Simulation summary

1. amorphous InGaZnO4 of low density (5.53 g/cm³), O atom (bonded to 1 In and 2 Ga at 1.88 to 2.12 Å), defect-free, quenched sample 6: LAK on r2SCAN geometries (remark: such values missed their lab check; a learned potential made the glass) ¹⁷O quadrupole coupling constant (C_Q) 4.95 MHz
2. amorphous In-Ga-Zn oxide (In:Ga:Zn = 2:1:1), O atom (bonded to 2 In and 1 Zn; to 3 In and 1 Zn without the defect; 2.18 Å from the defect) at interstitial H (charge +1; as a hydroxyl; nearest metals Zn at 2.5 Å, In at 2.7 Å, In at 2.8 Å, In at 3.2 Å and In at 3.2 Å): LAK on r2SCAN geometries (remark: such values missed their lab check; a learned potential made the glass) ¹⁷O quadrupole coupling constant (C_Q) 2.44 MHz